When antisite N on the B sublattice in hexagonal boron nitride (at the measured lattice, charge -1, spin 1/2, about Cs symmetry, nucleus: B with 3 N at 1.44 to 1.46 Å, 4.45 Å from the atom with the most spin, mean of 2 alike) is calculated with r2SCAN on HSE06 geometries (remark: a lower, rearranged state exists; in a test radical the isotropic part was over 25% off the all-electron value), the isotropic ¹¹B hyperfine coupling constant is 2.04 MHz and the dipolar hyperfine coupling T of ¹¹B (A∥ = a_iso + 2T) is 0.41 MHz.